First-principles data

1. AgAlSSe (I212121), Mg dopant on an Al site, 1 in 8: r2SCAN+D3(BJ) (remark: doubtful: the moment doesn't fit the electron count, so bands are partly filled on this k-mesh) total spin moment per cell 0.545 Bohr magnetons, maximum site-projected spin moment 0.060 Bohr magnetons
2. wurtzite-stannite Cu2MnSiSe4, Co dopant on a Cu site, 1 in 8: r2SCAN total spin moment per cell 22 Bohr magnetons, maximum site-projected spin moment 4.408 Bohr magnetons
3. rock-salt SnTe (Fm-3m), V substituting for Sn, 1 in 16: vdW-DF2 total spin moment per cell 3.001 Bohr magnetons, maximum site-projected spin moment 2.493 Bohr magnetons
4. SrRu2O6 (P-31m), C substituting for O, 16.7% C: r2SCAN+rVV10 (remark: doubtful) total spin moment per cell 0.211 Bohr magnetons, maximum site-projected spin moment 0.087 Bohr magnetons
5. AmOCl (P4/nmm), neutral Cu interstitial, 24-atom cell: HISS total spin moment per cell 49 Bohr magnetons, maximum site-projected spin moment 5.447 Bohr magnetons
6. Y2ZnMnO6 (C2/m), neutral native O interstitial, 40-atom cell: r2SCAN+rVV10 total spin moment per cell 14 Bohr magnetons, maximum site-projected spin moment 2.603 Bohr magnetons
7. MnBi2GeS6 (R3), Mg dopant on a Bi site (site 1 of 2), 1 in 6: AM05 (remark: not the ground state; doubtful: the moment doesn't fit the electron count, so bands are partly filled on this k-mesh) total spin moment per cell 10.15 Bohr magnetons, maximum site-projected spin moment 3.783 Bohr magnetons
8. monoclinic Cu2SiS3 (Cc), Mo dopant on a Si site, 1 in 6: r2SCAN+D3(BJ)-ATM total spin moment per cell 2 Bohr magnetons, maximum site-projected spin moment 1.180 Bohr magnetons
9. InSiS3, neutral Si antisite on the In site in a sheet, 30-atom cell: LAK total spin moment per cell 1 Bohr magnetons, maximum site-projected spin moment 0.235 Bohr magnetons
10. Na2SnF6 (P-31m), Hg dopant on a Na site, 1 in 6: r2SCAN+rVV10 total spin moment per cell 1 Bohr magnetons, maximum site-projected spin moment 0.346 Bohr magnetons
11. AgAlTe2 (I-42d), Bi dopant on a Te site, 1 in 16: r2SCAN+D3(BJ)-ATM total spin moment per cell 1 Bohr magnetons, maximum site-projected spin moment 0.257 Bohr magnetons
12. CdHgZn2S4 (P-42m), neutral Hg vacancy, 32-atom cell: WC (remark: doubtful: the moment doesn't fit the electron count, so bands are partly filled on this k-mesh) total spin moment per cell 0.987 Bohr magnetons, maximum site-projected spin moment 0.174 Bohr magnetons
13. BiNbO4 (C2/c), W substituting for Nb, 1 in 4: PBEsol (remark: doubtful: the moment doesn't fit the electron count, so bands are partly filled on this k-mesh) total spin moment per cell 0.555 Bohr magnetons, maximum site-projected spin moment 0.246 Bohr magnetons
14. monoclinic As2Te3, W dopant on an As site (6-fold site), 1 in 12: SOGGA11 (remark: doubtful: the moment doesn't fit the electron count, so bands are partly filled on this k-mesh) total spin moment per cell 1.219 Bohr magnetons, maximum site-projected spin moment 0.597 Bohr magnetons
15. M-YTaO4, Mn dopant on a Ta site, 1 in 4: r2SCAN total spin moment per cell 2 Bohr magnetons, maximum site-projected spin moment 1.790 Bohr magnetons
16. Fe3Al2Si3 (P-1), Mo dopant on an Al site (13-fold site), 1 in 8: LMBJ (remark: doubtful) total spin moment per cell 1.001 Bohr magnetons, maximum site-projected spin moment 0.556 Bohr magnetons
17. Sn4Ge5Si7 (P3m1), neutral vacant Ge site (site 5 of 5), 48-atom cell: r2SCAN (remark: doubtful: the moment doesn't fit the electron count, so bands are partly filled on this k-mesh) total spin moment per cell 0.887 Bohr magnetons, maximum site-projected spin moment 0.198 Bohr magnetons
18. pseudo-hollandite TlCr5S8, neutral vacant Cr site (site 2 of 3), 28-atom cell: LDA (remark: not the ground state) total spin moment per cell 24 Bohr magnetons, maximum site-projected spin moment 3.128 Bohr magnetons
19. MnPdO4 (C2/m), neutral O vacancy (next to 1 Mn and 2 Pd), 36-atom cell: r2SCAN+rVV10 (remark: not the ground state) total spin moment per cell 18 Bohr magnetons, maximum site-projected spin moment 2.737 Bohr magnetons
20. BaV3O8 (R-3), N dopant on an O site (3-fold site), 1 in 24: HSEsol total spin moment per cell 2 Bohr magnetons, maximum site-projected spin moment 0.813 Bohr magnetons
21. chalcopyrite CdSnP2, Mo dopant on a Sn site, 1 in 8: r2SCAN+D3(BJ)-ATM total spin moment per cell 2 Bohr magnetons, maximum site-projected spin moment 1.210 Bohr magnetons
22. α-GeSe (Pnma), Nb dopant on a Ge site, 6.25% Nb: GAM total spin moment per cell 3.001 Bohr magnetons, maximum site-projected spin moment 1.877 Bohr magnetons
23. LiBC4N4 (P-43m), Zn substituting for B, 1 in 4: LDA total spin moment per cell 0.999 Bohr magnetons, maximum site-projected spin moment 0.137 Bohr magnetons
24. Ag5InF8 (I-4), neutral vacant Ag site (4-fold site), 28-atom cell: r2SCAN (remark: doubtful) total spin moment per cell 1 Bohr magnetons, maximum site-projected spin moment 0.514 Bohr magnetons